Relaxed structures from a DFT study of these cases:
- a 2-atom Fe cluster on Ta(110)
- a single Fe adatom on Ta(110)
- a 3-atom Fe cluster on Ta(110)
- a 4-atom Fe cluster on Ta(110)
- a 5-atom Fe cluster on Ta(110)
- a 6-atom Fe cluster on Ta(110)

They can include metastable forms and reference structures, such as a clean host or a free molecule. Learned potentials proposed many of the starting structures, and made any amorphous part.

A slab (FeTa96, net moment 1.6 μB), relaxed in r2SCAN+rVV10 with the first 48 atoms held:
97
Lattice="11.4114 -8.0691 0 7.6076 10.7588 0 0 0 25.5" pbc="T T F"
Ta 7.608 -5.379 2
Ta 10.46 -5.379 2
Ta 3.804 -2.69 2
Ta 6.657 -2.69 2
Ta 9.51 -2.69 2
Ta 12.362 -2.69 2
Ta 0 0 2
Ta 2.853 0 2
Ta 5.706 0 2
Ta 8.559 0 2
Ta 11.411 0 2
Ta 14.264 0 2
Ta 1.902 2.69 2
Ta 4.755 2.69 2
Ta 7.608 2.69 2
Ta 10.46 2.69 2
Ta 13.313 2.69 2
Ta 16.166 2.69 2
Ta 3.804 5.379 2
Ta 6.657 5.379 2
Ta 9.51 5.379 2
Ta 12.362 5.379 2
Ta 5.706 8.069 2
Ta 8.559 8.069 2
Ta 9.51 -6.724 4.329
Ta 5.706 -4.035 4.329
Ta 8.559 -4.035 4.329
Ta 11.411 -4.035 4.329
Ta 1.902 -1.345 4.329
Ta 4.755 -1.345 4.329
Ta 7.608 -1.345 4.329
Ta 10.46 -1.345 4.329
Ta 13.313 -1.345 4.329
Ta 0.951 1.345 4.329
Ta 3.804 1.345 4.329
Ta 6.657 1.345 4.329
Ta 9.51 1.345 4.329
Ta 12.362 1.345 4.329
Ta 15.215 1.345 4.329
Ta 2.853 4.035 4.329
Ta 5.706 4.035 4.329
Ta 8.559 4.035 4.329
Ta 11.411 4.035 4.329
Ta 14.264 4.035 4.329
Ta 4.755 6.724 4.329
Ta 7.608 6.724 4.329
Ta 10.46 6.724 4.329
Ta 6.657 9.414 4.329
Ta 10.476 -5.357 6.612
Ta 6.656 -2.691 6.646
Ta 9.508 -2.689 6.642
Ta 12.362 -2.69 6.642
Ta 2.852 -0.001 6.646
Ta 5.705 -0.001 6.641
Ta 8.56 -0.001 6.637
Ta 11.41 0.002 6.642
Ta 14.248 -0.022 6.612
Ta 1.903 2.688 6.642
Ta 4.754 2.691 6.637
Ta 7.609 2.691 6.641
Ta 10.461 2.691 6.646
Ta 16.166 2.69 6.622
Ta 3.806 5.379 6.642
Ta 6.658 5.381 6.646
Ta 9.512 5.383 6.648
Ta 11.409 8.066 6.648
Ta 7.607 -5.379 6.66
Ta 0 0 6.66
Ta 13.313 2.69 6.66
Ta 12.365 5.378 6.66
Ta 5.706 8.069 6.66
Ta 8.556 8.071 6.66
Ta 9.556 -6.658 8.851
Ta 5.693 -4.021 8.891
Ta 8.532 -4.005 8.895
Ta 11.414 -4.031 8.884
Ta 14.262 -4.033 8.873
Ta 1.919 -1.353 8.891
Ta 4.759 -1.339 8.87
Ta 7.613 -1.341 8.875
Ta 10.463 -1.346 8.873
Ta 13.311 -1.348 8.883
Ta 0.988 1.33 8.895
Ta 6.657 1.345 8.876
Ta 9.508 1.338 8.875
Ta 15.168 1.279 8.851
Ta 3.805 1.351 8.875
Ta 12.325 1.36 8.895
Ta 18.037 1.367 8.944
Ta 5.7 4.031 8.875
Ta 8.554 4.029 8.87
Ta 11.395 4.043 8.891
Ta 14.296 4.012 8.944
Ta 4.781 6.694 8.895
Ta 7.621 6.711 8.891
Ta 10.461 6.724 8.889
Fe 16.167 2.689 10.615

A slab (FeTa96, net moment 1.3 μB), relaxed in RPBE with the first 48 atoms held:
97
Lattice="11.5673 -8.1793 0 7.7115 10.9058 0 0 0 25.8483" pbc="T T F"
Ta 7.712 -5.453 2.027
Ta 10.603 -5.452 2.027
Ta 3.856 -2.727 2.027
Ta 6.748 -2.727 2.027
Ta 9.64 -2.727 2.027
Ta 12.531 -2.727 2.027
Ta 0 0 2.027
Ta 2.892 0 2.027
Ta 5.784 0 2.027
Ta 8.676 0 2.027
Ta 11.567 0 2.027
Ta 14.459 0 2.027
Ta 1.928 2.727 2.027
Ta 4.82 2.727 2.027
Ta 7.712 2.727 2.027
Ta 10.603 2.727 2.027
Ta 13.495 2.727 2.027
Ta 16.387 2.727 2.027
Ta 3.856 5.452 2.027
Ta 6.748 5.452 2.027
Ta 9.64 5.452 2.027
Ta 12.531 5.452 2.027
Ta 5.784 8.179 2.027
Ta 8.676 8.179 2.027
Ta 9.64 -6.816 4.388
Ta 5.784 -4.09 4.388
Ta 8.676 -4.09 4.388
Ta 11.567 -4.09 4.388
Ta 1.928 -1.363 4.388
Ta 4.82 -1.363 4.388
Ta 7.712 -1.363 4.388
Ta 10.603 -1.363 4.388
Ta 13.495 -1.363 4.388
Ta 0.964 1.363 4.388
Ta 3.856 1.363 4.388
Ta 6.748 1.363 4.388
Ta 9.64 1.363 4.388
Ta 12.531 1.363 4.388
Ta 15.423 1.363 4.388
Ta 2.892 4.09 4.388
Ta 5.784 4.09 4.388
Ta 8.676 4.09 4.388
Ta 11.567 4.09 4.388
Ta 14.459 4.09 4.388
Ta 4.82 6.816 4.388
Ta 7.712 6.816 4.388
Ta 10.603 6.816 4.388
Ta 6.748 9.542 4.388
Ta 10.62 -5.429 6.7
Ta 6.747 -2.728 6.738
Ta 9.637 -2.725 6.733
Ta 12.531 -2.726 6.732
Ta 2.891 -0.001 6.738
Ta 5.783 -0.001 6.732
Ta 8.676 0 6.728
Ta 11.565 0.002 6.733
Ta 14.442 -0.024 6.7
Ta 1.93 2.724 6.733
Ta 4.819 2.727 6.727
Ta 7.712 2.728 6.732
Ta 10.605 2.728 6.738
Ta 16.387 2.726 6.695
Ta 3.858 5.452 6.733
Ta 6.749 5.455 6.738
Ta 9.642 5.457 6.74
Ta 11.565 8.175 6.74
Ta 11.565 -8.179 6.754
Ta 7.713 -5.455 6.754
Ta 17.35 0.002 6.754
Ta 13.498 2.726 6.754
Ta 12.536 5.449 6.753
Ta 8.671 8.183 6.753
Ta 9.68 -6.759 8.964
Ta 5.771 -4.08 9
Ta 8.646 -4.057 9.005
Ta 11.569 -4.088 8.99
Ta 14.458 -4.088 8.984
Ta 1.941 -1.372 9
Ta 4.823 -1.358 8.981
Ta 7.716 -1.359 8.986
Ta 10.605 -1.364 8.984
Ta 13.494 -1.365 8.99
Ta 1.005 1.347 9.005
Ta 15.383 1.306 8.963
Ta 3.859 1.369 8.986
Ta 6.748 1.363 8.986
Ta 9.636 1.357 8.986
Ta 12.49 1.38 9.004
Ta 5.779 4.085 8.986
Ta 8.672 4.084 8.981
Ta 11.554 4.098 9
Ta 4.849 6.783 9.004
Ta 7.724 6.807 9
Ta 10.604 6.816 9.001
Ta 18.273 1.393 9.071
Ta 14.501 4.06 9.071
Fe 16.387 2.726 10.678

A slab (Fe2Ta96, net moment 3.7 μB), relaxed in r2SCAN+rVV10 with the first 48 atoms held:
98
Lattice="11.4114 -8.0691 0 7.6076 10.7588 0 0 0 25.5" pbc="T T F"
Ta 7.608 -5.379 2
Ta 10.46 -5.379 2
Ta 3.804 -2.69 2
Ta 6.657 -2.69 2
Ta 9.51 -2.69 2
Ta 12.362 -2.69 2
Ta 0 0 2
Ta 2.853 0 2
Ta 5.706 0 2
Ta 8.559 0 2
Ta 11.411 0 2
Ta 14.264 0 2
Ta 1.902 2.69 2
Ta 4.755 2.69 2
Ta 7.608 2.69 2
Ta 10.46 2.69 2
Ta 13.313 2.69 2
Ta 16.166 2.69 2
Ta 3.804 5.379 2
Ta 6.657 5.379 2
Ta 9.51 5.379 2
Ta 12.362 5.379 2
Ta 5.706 8.069 2
Ta 8.559 8.069 2
Ta 9.51 -6.724 4.329
Ta 5.706 -4.035 4.329
Ta 8.559 -4.035 4.329
Ta 11.411 -4.035 4.329
Ta 1.902 -1.345 4.329
Ta 4.755 -1.345 4.329
Ta 7.608 -1.345 4.329
Ta 10.46 -1.345 4.329
Ta 13.313 -1.345 4.329
Ta 0.951 1.345 4.329
Ta 3.804 1.345 4.329
Ta 6.657 1.345 4.329
Ta 9.51 1.345 4.329
Ta 12.362 1.345 4.329
Ta 15.215 1.345 4.329
Ta 2.853 4.035 4.329
Ta 5.706 4.035 4.329
Ta 8.559 4.035 4.329
Ta 11.411 4.035 4.329
Ta 14.264 4.035 4.329
Ta 4.755 6.724 4.329
Ta 7.608 6.724 4.329
Ta 10.46 6.724 4.329
Ta 6.657 9.414 4.329
Ta 10.463 -5.381 6.631
Ta 13.312 -5.377 6.632
Ta 3.81 -2.689 6.649
Ta 12.371 -2.663 6.625
Ta 8.553 -0.001 6.649
Ta 11.407 0.004 6.642
Ta 14.262 0.002 6.636
Ta 7.604 2.689 6.646
Ta 10.461 2.69 6.635
Ta 13.316 2.691 6.637
Ta 16.156 2.672 6.619
Ta 3.814 5.396 6.621
Ta 6.654 5.379 6.637
Ta 9.509 5.38 6.635
Ta 12.367 5.381 6.646
Ta 5.708 8.067 6.636
Ta 8.563 8.066 6.642
Ta 7.6 10.733 6.625
Ta 7.612 -5.377 6.658
Ta 6.662 -2.69 6.658
Ta 9.508 -2.688 6.667
Ta 2.855 -0.002 6.667
Ta 5.702 0 6.657
Ta 4.751 2.687 6.658
Ta 8.579 -4.057 8.944
Ta 11.454 -3.968 8.898
Ta 4.77 -1.349 8.895
Ta 7.592 -1.34 8.895
Ta 10.424 -1.303 8.903
Ta 13.293 -1.313 8.897
Ta 0.909 1.28 8.899
Ta 6.665 1.345 8.887
Ta 12.369 1.347 8.874
Ta 15.212 1.339 8.88
Ta 3.784 1.368 8.944
Ta 9.515 1.361 8.867
Ta 5.725 4.026 8.893
Ta 8.553 4.044 8.876
Ta 11.416 4.026 8.876
Ta 14.243 4.044 8.894
Ta 17.076 3.989 8.875
Ta 2.892 4.077 8.879
Ta 4.758 6.731 8.879
Ta 7.6 6.723 8.875
Ta 10.455 6.709 8.867
Ta 13.304 6.725 8.888
Ta 6.678 9.38 8.898
Ta 9.546 9.373 8.903
Fe 10.589 -5.386 10.708
Fe 13.161 -5.37 10.711

A slab (Fe2Ta96, net moment 3.6 μB), relaxed in RPBE with the first 48 atoms held:
98
Lattice="11.5673 -8.1793 0 7.7115 10.9058 0 0 0 25.8483" pbc="T T F"
Ta 7.712 -5.453 2.027
Ta 10.603 -5.452 2.027
Ta 3.856 -2.727 2.027
Ta 6.748 -2.727 2.027
Ta 9.64 -2.727 2.027
Ta 12.531 -2.727 2.027
Ta 0 0 2.027
Ta 2.892 0 2.027
Ta 5.784 0 2.027
Ta 8.676 0 2.027
Ta 11.567 0 2.027
Ta 14.459 0 2.027
Ta 1.928 2.727 2.027
Ta 4.82 2.727 2.027
Ta 7.712 2.727 2.027
Ta 10.603 2.727 2.027
Ta 13.495 2.727 2.027
Ta 16.387 2.727 2.027
Ta 3.856 5.452 2.027
Ta 6.748 5.452 2.027
Ta 9.64 5.452 2.027
Ta 12.531 5.452 2.027
Ta 5.784 8.179 2.027
Ta 8.676 8.179 2.027
Ta 9.64 -6.816 4.388
Ta 5.784 -4.09 4.388
Ta 8.676 -4.09 4.388
Ta 11.567 -4.09 4.388
Ta 1.928 -1.363 4.388
Ta 4.82 -1.363 4.388
Ta 7.712 -1.363 4.388
Ta 10.603 -1.363 4.388
Ta 13.495 -1.363 4.388
Ta 0.964 1.363 4.388
Ta 3.856 1.363 4.388
Ta 6.748 1.363 4.388
Ta 9.64 1.363 4.388
Ta 12.531 1.363 4.388
Ta 15.423 1.363 4.388
Ta 2.892 4.09 4.388
Ta 5.784 4.09 4.388
Ta 8.676 4.09 4.388
Ta 11.567 4.09 4.388
Ta 14.459 4.09 4.388
Ta 4.82 6.816 4.388
Ta 7.712 6.816 4.388
Ta 10.603 6.816 4.388
Ta 6.748 9.542 4.388
Ta 10.606 -5.454 6.713
Ta 13.493 -5.452 6.716
Ta 7.715 -5.449 6.748
Ta 3.861 -2.724 6.742
Ta 6.752 -2.729 6.748
Ta 12.54 -2.703 6.717
Ta 15.43 -2.711 6.715
Ta 5.779 0.002 6.746
Ta 8.67 -0.001 6.742
Ta 11.562 0.004 6.737
Ta 14.456 0.001 6.73
Ta 4.815 2.724 6.748
Ta 7.707 2.725 6.737
Ta 10.604 2.728 6.727
Ta 13.498 2.729 6.731
Ta 16.379 2.711 6.715
Ta 6.745 5.451 6.731
Ta 9.638 5.453 6.727
Ta 12.535 5.454 6.738
Ta 5.786 8.179 6.73
Ta 8.68 8.176 6.737
Ta 7.703 10.884 6.72
Ta 9.638 -2.726 6.761
Ta 2.893 0 6.761
Ta 11.6 -4.041 9.021
Ta 4.834 -1.358 9.004
Ta 7.695 -1.367 9.006
Ta 16.39 -1.357 8.987
Ta 10.563 -1.321 9.01
Ta 13.474 -1.338 9.004
Ta 0.931 1.316 9.029
Ta 6.749 1.361 8.998
Ta 9.644 1.382 8.979
Ta 12.537 1.367 8.986
Ta 15.42 1.358 8.986
Ta 2.915 4.117 8.995
Ta 5.802 4.076 9.003
Ta 8.67 4.096 8.987
Ta 11.571 4.084 8.987
Ta 14.441 4.103 9.002
Ta 17.332 4.065 8.994
Ta 7.705 6.812 8.986
Ta 10.598 6.8 8.979
Ta 13.49 6.818 9
Ta 6.767 9.515 9.005
Ta 9.676 9.504 9.011
Ta 8.687 -4.112 9.061
Ta 3.839 1.387 9.056
Fe 10.786 -5.504 10.834
Fe 13.282 -5.375 10.838

A slab (Fe3Ta96, net moment 6 μB), relaxed in r2SCAN+rVV10 with the first 48 atoms held:
99
Lattice="11.4114 -8.0691 0 7.6076 10.7588 0 0 0 25.5" pbc="T T F"
Ta 7.608 -5.379 2
Ta 10.46 -5.379 2
Ta 3.804 -2.69 2
Ta 6.657 -2.69 2
Ta 9.51 -2.69 2
Ta 12.362 -2.69 2
Ta 0 0 2
Ta 2.853 0 2
Ta 5.706 0 2
Ta 8.559 0 2
Ta 11.411 0 2
Ta 14.264 0 2
Ta 1.902 2.69 2
Ta 4.755 2.69 2
Ta 7.608 2.69 2
Ta 10.46 2.69 2
Ta 13.313 2.69 2
Ta 16.166 2.69 2
Ta 3.804 5.379 2
Ta 6.657 5.379 2
Ta 9.51 5.379 2
Ta 12.362 5.379 2
Ta 5.706 8.069 2
Ta 8.559 8.069 2
Ta 9.51 -6.724 4.329
Ta 5.706 -4.035 4.329
Ta 8.559 -4.035 4.329
Ta 11.411 -4.035 4.329
Ta 1.902 -1.345 4.329
Ta 4.755 -1.345 4.329
Ta 7.608 -1.345 4.329
Ta 10.46 -1.345 4.329
Ta 13.313 -1.345 4.329
Ta 0.951 1.345 4.329
Ta 3.804 1.345 4.329
Ta 6.657 1.345 4.329
Ta 9.51 1.345 4.329
Ta 12.362 1.345 4.329
Ta 15.215 1.345 4.329
Ta 2.853 4.035 4.329
Ta 5.706 4.035 4.329
Ta 8.559 4.035 4.329
Ta 11.411 4.035 4.329
Ta 14.264 4.035 4.329
Ta 4.755 6.724 4.329
Ta 7.608 6.724 4.329
Ta 10.46 6.724 4.329
Ta 6.657 9.414 4.329
Ta 7.611 -5.38 6.642
Ta 13.291 -5.407 6.599
Ta 3.806 -2.69 6.642
Ta 6.66 -2.688 6.648
Ta 15.234 -2.659 6.599
Ta 2.85 -0.022 6.634
Ta 4.758 2.688 6.628
Ta 10.46 2.686 6.648
Ta 13.315 2.687 6.642
Ta 16.169 2.688 6.641
Ta 6.676 5.39 6.634
Ta 9.51 5.378 6.643
Ta 12.363 5.379 6.635
Ta 5.711 8.078 6.632
Ta 8.56 8.068 6.639
Ta 7.601 10.751 6.632
Ta 10.455 -5.374 6.652
Ta 9.509 -2.688 6.662
Ta 12.354 -2.684 6.665
Ta 5.707 -0.002 6.664
Ta 8.554 0.003 6.66
Ta 11.41 0 6.661
Ta 14.258 0.003 6.652
Ta 7.61 2.689 6.664
Ta 14.244 -4.02 8.794
Ta 12.334 -6.745 8.907
Ta 8.542 -4.04 8.892
Ta 11.389 -4.036 8.941
Ta 4.78 -1.375 8.903
Ta 7.612 -1.352 8.895
Ta 10.431 -1.324 8.905
Ta 13.307 -1.323 8.941
Ta 16.176 -1.311 8.907
Ta 3.782 1.307 8.912
Ta 9.518 1.343 8.895
Ta 6.645 1.353 8.941
Ta 12.361 1.363 8.892
Ta 15.208 1.352 8.892
Ta 8.595 4.021 8.903
Ta 11.42 4.046 8.871
Ta 14.28 4.024 8.877
Ta 17.108 4.039 8.892
Ta 5.734 4.068 8.912
Ta 7.632 6.717 8.896
Ta 10.451 6.731 8.878
Ta 13.305 6.713 8.871
Ta 6.659 9.412 8.883
Ta 9.524 9.394 8.896
Fe 4.59 2.806 10.784
Fe 2.091 2.854 10.764
Fe 3.712 5.146 10.764

A slab (Fe3Ta96, net moment 5.9 μB), relaxed in RPBE with the first 48 atoms held:
99
Lattice="11.5673 -8.1793 0 7.7115 10.9058 0 0 0 25.8483" pbc="T T F"
Ta 7.712 -5.453 2.027
Ta 10.603 -5.452 2.027
Ta 3.856 -2.727 2.027
Ta 6.748 -2.727 2.027
Ta 9.64 -2.727 2.027
Ta 12.531 -2.727 2.027
Ta 0 0 2.027
Ta 2.892 0 2.027
Ta 5.784 0 2.027
Ta 8.676 0 2.027
Ta 11.567 0 2.027
Ta 14.459 0 2.027
Ta 1.928 2.727 2.027
Ta 4.82 2.727 2.027
Ta 7.712 2.727 2.027
Ta 10.603 2.727 2.027
Ta 13.495 2.727 2.027
Ta 16.387 2.727 2.027
Ta 3.856 5.452 2.027
Ta 6.748 5.452 2.027
Ta 9.64 5.452 2.027
Ta 12.531 5.452 2.027
Ta 5.784 8.179 2.027
Ta 8.676 8.179 2.027
Ta 9.64 -6.816 4.388
Ta 5.784 -4.09 4.388
Ta 8.676 -4.09 4.388
Ta 11.567 -4.09 4.388
Ta 1.928 -1.363 4.388
Ta 4.82 -1.363 4.388
Ta 7.712 -1.363 4.388
Ta 10.603 -1.363 4.388
Ta 13.495 -1.363 4.388
Ta 0.964 1.363 4.388
Ta 3.856 1.363 4.388
Ta 6.748 1.363 4.388
Ta 9.64 1.363 4.388
Ta 12.531 1.363 4.388
Ta 15.423 1.363 4.388
Ta 2.892 4.09 4.388
Ta 5.784 4.09 4.388
Ta 8.676 4.09 4.388
Ta 11.567 4.09 4.388
Ta 14.459 4.09 4.388
Ta 4.82 6.816 4.388
Ta 7.712 6.816 4.388
Ta 10.603 6.816 4.388
Ta 6.748 9.542 4.388
Ta 7.715 -5.454 6.733
Ta 13.475 -5.479 6.682
Ta 10.6 -5.449 6.744
Ta 3.858 -2.726 6.735
Ta 6.75 -2.723 6.74
Ta 15.441 -2.698 6.682
Ta 2.889 -0.017 6.729
Ta 14.454 0.002 6.744
Ta 4.821 2.726 6.712
Ta 10.601 2.723 6.741
Ta 13.498 2.723 6.733
Ta 16.391 2.724 6.735
Ta 6.763 5.461 6.729
Ta 9.639 5.45 6.736
Ta 12.531 5.453 6.726
Ta 5.791 8.187 6.724
Ta 8.677 8.178 6.731
Ta 7.707 10.897 6.724
Ta 9.64 -2.727 6.752
Ta 12.525 -2.722 6.761
Ta 5.785 0.001 6.756
Ta 8.671 0.003 6.75
Ta 11.568 -0.001 6.752
Ta 7.711 2.725 6.756
Ta 14.437 -4.074 8.916
Ta 9.632 -6.808 9
Ta 12.513 -6.833 9.023
Ta 8.659 -4.094 9
Ta 4.848 -1.386 9.01
Ta 7.719 -1.367 9.005
Ta 10.584 -1.35 9.011
Ta 16.396 -1.34 9.024
Ta 3.841 1.35 9.045
Ta 9.646 1.357 9.005
Ta 12.53 1.38 9
Ta 15.413 1.368 9
Ta 5.791 4.108 9.045
Ta 8.707 4.07 9.01
Ta 11.575 4.102 8.981
Ta 14.472 4.081 8.987
Ta 7.736 6.807 9.003
Ta 10.598 6.82 8.989
Ta 13.487 6.804 8.981
Ta 6.751 9.541 8.992
Ta 9.656 9.523 9.003
Ta 11.542 -4.096 9.058
Ta 13.494 -1.337 9.057
Ta 6.742 1.367 9.055
Fe 2.137 2.864 10.871
Fe 4.634 2.857 10.909
Fe 3.795 5.212 10.872

A slab (Fe4Ta96, net moment 8.4 μB), relaxed in r2SCAN+rVV10 with the first 48 atoms held:
100
Lattice="11.4114 -8.0691 0 7.6076 10.7588 0 0 0 25.5" pbc="T T F"
Ta 7.608 -5.379 2
Ta 10.46 -5.379 2
Ta 3.804 -2.69 2
Ta 6.657 -2.69 2
Ta 9.51 -2.69 2
Ta 12.362 -2.69 2
Ta 0 0 2
Ta 2.853 0 2
Ta 5.706 0 2
Ta 8.559 0 2
Ta 11.411 0 2
Ta 14.264 0 2
Ta 1.902 2.69 2
Ta 4.755 2.69 2
Ta 7.608 2.69 2
Ta 10.46 2.69 2
Ta 13.313 2.69 2
Ta 16.166 2.69 2
Ta 3.804 5.379 2
Ta 6.657 5.379 2
Ta 9.51 5.379 2
Ta 12.362 5.379 2
Ta 5.706 8.069 2
Ta 8.559 8.069 2
Ta 9.51 -6.724 4.329
Ta 5.706 -4.035 4.329
Ta 8.559 -4.035 4.329
Ta 11.411 -4.035 4.329
Ta 1.902 -1.345 4.329
Ta 4.755 -1.345 4.329
Ta 7.608 -1.345 4.329
Ta 10.46 -1.345 4.329
Ta 13.313 -1.345 4.329
Ta 0.951 1.345 4.329
Ta 3.804 1.345 4.329
Ta 6.657 1.345 4.329
Ta 9.51 1.345 4.329
Ta 12.362 1.345 4.329
Ta 15.215 1.345 4.329
Ta 2.853 4.035 4.329
Ta 5.706 4.035 4.329
Ta 8.559 4.035 4.329
Ta 11.411 4.035 4.329
Ta 14.264 4.035 4.329
Ta 4.755 6.724 4.329
Ta 7.608 6.724 4.329
Ta 10.46 6.724 4.329
Ta 6.657 9.414 4.329
Ta 7.601 -5.375 6.63
Ta 10.477 -5.356 6.61
Ta 9.512 -2.67 6.632
Ta 12.365 -2.685 6.639
Ta 15.214 -2.689 6.634
Ta 0.006 -0.004 6.63
Ta 8.558 -0.001 6.643
Ta 11.412 -0.001 6.634
Ta 14.261 -0.004 6.639
Ta 1.92 2.698 6.632
Ta 4.754 2.689 6.643
Ta 7.608 2.69 6.631
Ta 10.461 2.691 6.643
Ta 13.295 2.681 6.632
Ta 16.15 2.666 6.61
Ta 6.657 5.381 6.643
Ta 5.704 8.049 6.632
Ta 3.804 -2.69 6.671
Ta 6.652 -2.688 6.665
Ta 2.857 -0.004 6.665
Ta 5.704 -0.003 6.651
Ta 9.511 5.382 6.652
Ta 12.359 5.383 6.665
Ta 8.564 8.067 6.665
Ta 9.51 -6.724 8.817
Ta 5.718 -4.043 8.949
Ta 8.576 -3.985 8.915
Ta 11.422 -4.019 8.93
Ta 1.89 -1.336 8.949
Ta 4.755 -1.345 8.906
Ta 7.585 -1.31 8.901
Ta 10.456 -1.329 8.89
Ta 13.313 -1.345 8.883
Ta 3.844 1.335 8.901
Ta 9.519 1.338 8.88
Ta 12.345 1.344 8.89
Ta 15.204 1.33 8.93
Ta 0.992 1.377 8.915
Ta 6.666 1.359 8.873
Ta 2.87 4.036 8.89
Ta 5.696 4.042 8.88
Ta 8.549 4.021 8.873
Ta 11.372 4.044 8.901
Ta 14.224 4.002 8.915
Ta 4.759 6.708 8.89
Ta 7.63 6.69 8.901
Ta 10.461 6.725 8.906
Ta 6.64 9.365 8.915
Fe 11.291 -7.983 10.765
Fe 10.278 -5.638 10.845
Fe 7.729 -5.465 10.765
Fe 16.349 2.949 10.845

A slab (Fe4Ta96, net moment 7.8 μB), relaxed in RPBE with the first 48 atoms held:
100
Lattice="11.5673 -8.1793 0 7.7115 10.9058 0 0 0 25.8483" pbc="T T F"
Ta 7.712 -5.453 2.027
Ta 10.603 -5.452 2.027
Ta 3.856 -2.727 2.027
Ta 6.748 -2.727 2.027
Ta 9.64 -2.727 2.027
Ta 12.531 -2.727 2.027
Ta 0 0 2.027
Ta 2.892 0 2.027
Ta 5.784 0 2.027
Ta 8.676 0 2.027
Ta 11.567 0 2.027
Ta 14.459 0 2.027
Ta 1.928 2.727 2.027
Ta 4.82 2.727 2.027
Ta 7.712 2.727 2.027
Ta 10.603 2.727 2.027
Ta 13.495 2.727 2.027
Ta 16.387 2.727 2.027
Ta 3.856 5.452 2.027
Ta 6.748 5.452 2.027
Ta 9.64 5.452 2.027
Ta 12.531 5.452 2.027
Ta 5.784 8.179 2.027
Ta 8.676 8.179 2.027
Ta 9.64 -6.816 4.388
Ta 5.784 -4.09 4.388
Ta 8.676 -4.09 4.388
Ta 11.567 -4.09 4.388
Ta 1.928 -1.363 4.388
Ta 4.82 -1.363 4.388
Ta 7.712 -1.363 4.388
Ta 10.603 -1.363 4.388
Ta 13.495 -1.363 4.388
Ta 0.964 1.363 4.388
Ta 3.856 1.363 4.388
Ta 6.748 1.363 4.388
Ta 9.64 1.363 4.388
Ta 12.531 1.363 4.388
Ta 15.423 1.363 4.388
Ta 2.892 4.09 4.388
Ta 5.784 4.09 4.388
Ta 8.676 4.09 4.388
Ta 11.567 4.09 4.388
Ta 14.459 4.09 4.388
Ta 4.82 6.816 4.388
Ta 7.712 6.816 4.388
Ta 10.603 6.816 4.388
Ta 6.748 9.542 4.388
Ta 7.708 -5.45 6.715
Ta 10.621 -5.428 6.686
Ta 9.64 -2.71 6.73
Ta 12.535 -2.721 6.729
Ta 0.004 -0.002 6.715
Ta 5.781 -0.003 6.746
Ta 8.675 -0.002 6.736
Ta 11.568 0 6.729
Ta 14.455 -0.006 6.729
Ta 1.943 2.732 6.73
Ta 4.818 2.725 6.736
Ta 7.712 2.726 6.723
Ta 10.605 2.728 6.736
Ta 13.48 2.721 6.73
Ta 16.37 2.702 6.686
Ta 3.855 5.453 6.729
Ta 6.748 5.455 6.736
Ta 9.642 5.456 6.746
Ta 5.783 8.163 6.73
Ta 3.856 -2.727 6.759
Ta 6.743 -2.727 6.76
Ta 2.893 -0.004 6.76
Ta 12.53 5.457 6.76
Ta 8.68 8.18 6.76
Ta 9.639 -6.816 8.916
Ta 11.577 -4.076 9.032
Ta 4.816 -1.369 9.016
Ta 13.495 -1.363 8.991
Ta 7.687 -1.334 9.008
Ta 10.594 -1.35 9
Ta 3.891 1.35 9.007
Ta 6.758 1.378 8.983
Ta 9.649 1.357 8.991
Ta 12.515 1.368 9.001
Ta 15.414 1.35 9.032
Ta 2.908 4.086 9
Ta 5.774 4.096 8.991
Ta 8.665 4.075 8.983
Ta 11.532 4.103 9.008
Ta 4.829 6.803 9
Ta 7.736 6.787 9.008
Ta 10.608 6.822 9.017
Ta 5.793 -4.096 9.061
Ta 8.683 -4.072 9.051
Ta 1.919 -1.357 9.061
Ta 0.979 1.377 9.051
Ta 14.445 4.076 9.051
Ta 6.74 9.524 9.051
Fe 11.343 -8.021 10.906
Fe 10.451 -5.669 10.91
Fe 7.936 -5.611 10.907
Fe 16.54 2.942 10.91
